Computed values

6R-CaGe2 (R-3m), r2SCAN structure
functional: DFT-HSE06
Sharvin conductance per unit area through the (0001) plane: 0.0608 ×10¹⁵ S/m²
Sharvin conductance per unit area through the (10-10) plane: 0.0731 ×10¹⁵ S/m²
Sharvin conductance per unit area through the (11-20) plane: 0.0725 ×10¹⁵ S/m²
Sharvin conductance per unit area through the (10-11) plane: 0.0734 ×10¹⁵ S/m²

dicopper antimonide (P4/nmm, tetragonal)
functional: DFT-HSE06
remark: not checked against measurements
Sharvin conductance per unit area through the (001) plane: 0.545 ×10¹⁵ S/m²
Sharvin conductance per unit area through the (100) plane: 0.686 ×10¹⁵ S/m²
Sharvin conductance per unit area through the (110) plane: 0.675 ×10¹⁵ S/m²
Sharvin conductance per unit area through the (101) plane: 0.639 ×10¹⁵ S/m²
Sharvin conductance per unit area through the (111) plane: 0.646 ×10¹⁵ S/m²
average Sharvin conductance per unit area over all plane orientations: 0.634 ×10¹⁵ S/m²

Pd2As (Cmc21, orthorhombic), r2SCAN cell and atomic positions, with b > c > a
functional: LAK
Sharvin conductance per unit area through the (001) plane: 0.290 ×10¹⁵ S/m²
Sharvin conductance per unit area through the (100) plane: 0.301 ×10¹⁵ S/m²
Sharvin conductance per unit area through the (010) plane: 0.297 ×10¹⁵ S/m²
Sharvin conductance per unit area through the (110) plane: 0.299 ×10¹⁵ S/m²
Sharvin conductance per unit area through the (101) plane: 0.299 ×10¹⁵ S/m²
Sharvin conductance per unit area through the (011) plane: 0.298 ×10¹⁵ S/m²

hexagonal close-packed ruthenium
functional: DFT-HSE06
remark: not checked against measurements
Sharvin conductance per unit area through the (0001) plane: 1.68 ×10¹⁵ S/m²
Sharvin conductance per unit area through the (10-10) plane: 1.40 ×10¹⁵ S/m²
Sharvin conductance per unit area through the (11-20) plane: 1.45 ×10¹⁵ S/m²
Sharvin conductance per unit area through the (10-11) plane: 1.61 ×10¹⁵ S/m²
average Sharvin conductance per unit area over all plane orientations: 1.61 ×10¹⁵ S/m²

Lu5Tl3 (P63/mcm, hexagonal), r2SCAN-optimized geometry
functional: r²SCAN + spin-orbit coupling
Sharvin conductance per unit area through the (0001) plane: 0.225 ×10¹⁵ S/m²
Sharvin conductance per unit area through the (10-10) plane: 0.202 ×10¹⁵ S/m²
Sharvin conductance per unit area through the (11-20) plane: 0.204 ×10¹⁵ S/m²
Sharvin conductance per unit area through the (10-11) plane: 0.223 ×10¹⁵ S/m²

CdI2-type titanium ditelluride, r2SCAN-optimized geometry
functional: DFT-r2SCAN
remark: without dispersion, so weakly bound layers or chains may lie too far apart; the lattice has imaginary phonons at 295 K in one or more functionals
Sharvin conductance per unit area through the (0001) plane: 0.0710 ×10¹⁵ S/m²
Sharvin conductance per unit area through the (10-10) plane: 0.234 ×10¹⁵ S/m²
Sharvin conductance per unit area through the (11-20) plane: 0.238 ×10¹⁵ S/m²
Sharvin conductance per unit area through the (10-11) plane: 0.216 ×10¹⁵ S/m²

fcc lithium, r2SCAN-optimized geometry
functional: DFT-r2SCAN
Sharvin conductance per unit area through the (001) plane: 0.751 ×10¹⁵ S/m²
Sharvin conductance per unit area through the (110) plane: 0.795 ×10¹⁵ S/m²
Sharvin conductance per unit area through the (111) plane: 0.779 ×10¹⁵ S/m²

Ti6Ge5 (Ibam, orthorhombic), r2SCAN-optimized geometry with lattice parameters c < a < b
functional: LAK
Sharvin conductance per unit area through the (111) plane: 0.408 ×10¹⁵ S/m²

YRu2Ge2 (I4/mmm, tetragonal), r2SCAN-optimized geometry
functional: DFT-HSE06
Sharvin conductance per unit area through the (001) plane: 0.591 ×10¹⁵ S/m²
Sharvin conductance per unit area through the (100) plane: 0.415 ×10¹⁵ S/m²
Sharvin conductance per unit area through the (110) plane: 0.403 ×10¹⁵ S/m²
Sharvin conductance per unit area through the (101) plane: 0.453 ×10¹⁵ S/m²
Sharvin conductance per unit area through the (111) plane: 0.411 ×10¹⁵ S/m²

CaCuBi (P63/mmc), r2SCAN structure
functional: LAK
remark: without dispersion, so weakly bound layers or chains may lie too far apart; its Fermi surface is small, so slight doping could change this greatly; it has a gap, or nearly one, in some functional, so may be no metal
Sharvin conductance per unit area through the (0001) plane: 0.00607 ×10¹⁵ S/m²
Sharvin conductance per unit area through the (10-10) plane: 0.0137 ×10¹⁵ S/m²
Sharvin conductance per unit area through the (11-20) plane: 0.0139 ×10¹⁵ S/m²
Sharvin conductance per unit area through the (10-11) plane: 0.0127 ×10¹⁵ S/m²

FeB-type HfSi (Pnma), r2SCAN structure, axes b < c < a
functional: r²SCAN + spin-orbit coupling
Sharvin conductance per unit area through the (001) plane: 0.162 ×10¹⁵ S/m²
Sharvin conductance per unit area through the (100) plane: 0.188 ×10¹⁵ S/m²
Sharvin conductance per unit area through the (010) plane: 0.203 ×10¹⁵ S/m²
Sharvin conductance per unit area through the (110) plane: 0.197 ×10¹⁵ S/m²
Sharvin conductance per unit area through the (101) plane: 0.175 ×10¹⁵ S/m²
Sharvin conductance per unit area through the (011) plane: 0.194 ×10¹⁵ S/m²

AuCd-type MoPt, geometry optimized at the r²SCAN level, axis convention b < a < c
functional: DFT-r2SCAN
Sharvin conductance per unit area through the (001) plane: 0.454 ×10¹⁵ S/m²
Sharvin conductance per unit area through the (100) plane: 0.750 ×10¹⁵ S/m²
Sharvin conductance per unit area through the (010) plane: 0.842 ×10¹⁵ S/m²
Sharvin conductance per unit area through the (110) plane: 0.897 ×10¹⁵ S/m²
Sharvin conductance per unit area through the (101) plane: 0.667 ×10¹⁵ S/m²
Sharvin conductance per unit area through the (011) plane: 0.804 ×10¹⁵ S/m²

fully lithiated graphite (LiC6)
functional: RPBE
remark: not checked against measurements
Sharvin conductance per unit area through the (0001) plane: 0.260 ×10¹⁵ S/m²
Sharvin conductance per unit area through the (10-10) plane: 0.713 ×10¹⁵ S/m²
Sharvin conductance per unit area through the (11-20) plane: 0.703 ×10¹⁵ S/m²
Sharvin conductance per unit area through the (10-11) plane: 0.540 ×10¹⁵ S/m²
average Sharvin conductance per unit area over all plane orientations: 0.584 ×10¹⁵ S/m²

Ba3Hg10In (Immm, orthorhombic), structure optimized with r2SCAN, axes chosen so that c > b > a
functional: DFT-PBEsol
Sharvin conductance per unit area through the (001) plane: 0.268 ×10¹⁵ S/m²
Sharvin conductance per unit area through the (100) plane: 0.294 ×10¹⁵ S/m²
Sharvin conductance per unit area through the (010) plane: 0.217 ×10¹⁵ S/m²
Sharvin conductance per unit area through the (110) plane: 0.283 ×10¹⁵ S/m²
Sharvin conductance per unit area through the (101) plane: 0.295 ×10¹⁵ S/m²
Sharvin conductance per unit area through the (011) plane: 0.237 ×10¹⁵ S/m²

LaNi2Al3 (Cmcm, orthorhombic), structure relaxed with r2SCAN, axes chosen so that a > b > c
functional: LAK
Sharvin conductance per unit area through the (111) plane: 0.346 ×10¹⁵ S/m²

Ti2InN MAX phase, r2SCAN-optimized geometry
functional: LAK
Sharvin conductance per unit area through the (0001) plane: 0.482 ×10¹⁵ S/m²
Sharvin conductance per unit area through the (10-10) plane: 0.448 ×10¹⁵ S/m²
Sharvin conductance per unit area through the (11-20) plane: 0.450 ×10¹⁵ S/m²
Sharvin conductance per unit area through the (10-11) plane: 0.457 ×10¹⁵ S/m²